- elementary step MoCl₅(ads) + Si(ads) → MoCl₄(ads) + SiCl(ads) on the Si-terminated (110) surface of Mo₅Si₃: optB88-vdW//rev-vdW-DF2 (remark: this method puts whole depositions too far uphill; a bond is so stretched that an adsorbate may be little more than its pieces) reaction energy (each species adsorbed separately) -1.07 eV
- CH₃CH(CH₃)OH* → CH₃C(CH₃)OH* + H* on Ni(111): r2SCAN+rVV10//rev-vdW-DF2 (remark: not checked against measurements) reaction energy (each species adsorbed separately) 0.15 eV
- the reaction TiCp(NH)Cl* → TiCpCl* + NH* on N/Ti-terminated TiN(100): r2SCAN+rVV10//rev-vdW-DF2 (remark: this method puts whole depositions too far uphill) reaction energy (each species adsorbed separately) 1.82 eV
- adsorbate-free Ge-terminated Si(001) surface with 2×1 periodicity, reaction In (adatom) + Ge (top layer) → In (top layer) + Ge (adatom) (an adatom's exchange into the top layer), 2.36 nm² cell: rev-vdW-DF2//r2SCAN+rVV10 (remark: not checked against measurements) reaction energy 1.05 eV, reaction energy (to the product, at the best site found) 0.78 eV
- reaction Sc(Me-amd)3* → Sc(CH3NC(CH3)NCH2)(Me-amd)2* + H* on Al/Sc-terminated Al3Sc(111), Me-amd: N,N'-dimethylacetamidinate: RPBE//rev-vdW-DF2 (remark: this method puts whole depositions too far uphill) reaction energy (each species adsorbed separately) 0.09 eV
- decomposition of SiCl₂N(CH₃)₂* into N(CH₃)₂* + SiCl₂* on the Si-terminated (021) facet of TiSi₂ in the C49 structure (cell axes a < c < b): rev-vdW-DF2 (remark: not checked against measurements) reaction energy (each species adsorbed separately) -0.32 eV
- a-MoO₃ surface (4.1 OH nm⁻²) representing the native oxide of molybdenum, reaction Hf(NMe2)4 → Hf(NMe2)3* + NMe2* (Hf(NMe2)4 = tetrakis(dimethylamido)hafnium) at a full inhibitor layer of aniline (bound by aniline + OH* → C6H6N* + H2O; 2.7 per nm²), 1.46 nm² cell: rev-vdW-DF2//r2SCAN+rVV10 (remark: not checked against measurements; one patch of a glass that a learned potential made) reaction energy (from the separated reactants to the adsorbed products) -1.37 eV
- SiH₃CH₂CHCH₂* → CH₂CHCH₂* + SiH₃* on Si-terminated RhSi(011) (MnP-type, b < a < c): RPBE//rev-vdW-DF2 (remark: not checked against measurements) reaction energy (each species adsorbed separately) -0.80 eV